- Ni(001) on Li3PO4(110) (lithiophosphate structure): r²SCAN+rVV10 interface spacing 2.00 Å
- Pd(111) on CdF2(110) (fluorite structure): r²SCAN+rVV10 interface spacing 2.37 Å
- film of iridium (001) on titanium dioxide (101) (anatase structure): r²SCAN+rVV10 interface spacing 1.55 Å
- film of thallium (0001) on gallium phosphate (01−12) (berlinite structure): r²SCAN+rVV10 interface spacing 1.37 Å